Computed values

Si: the Si(001) surface with 1 C, 2 Ge and 1 H added, structure 87b69d
functional: PBEsol
energy change from the start: -0.50 eV